Y₂(SO₄)₃ (yttrium sulfate) (Pbcn) / r²SCAN / Y 4d orbital occupancy per atom 1.1 / centre of gravity of the occupied Y 4d states with respect to the top of the valence band -4.02 eV / S 3p orbital occupancy per atom 1.2 / centre of gravity of the occupied S 3p states with respect to the top of the valence band -6.07 eV / O 2p orbital occupancy per atom 4.9 / centre of gravity of the occupied O 2p states with respect to the top of the valence band -2.67 eV